DFT results

r2SCAN meta-GGA gives La₂Fe₂O₃S₂ [I4/mmm, No. 139] (T = 300 K) a lattice thermal conductivity along the a axis within a single 100 nm grain of 4.0 W/m-K, a lattice thermal conductivity along the b axis within a single 100 nm grain of 4.0 W/m-K and an intragrain lattice thermal conductivity along c for a grain size of 100 nm of 0.94 W/m-K.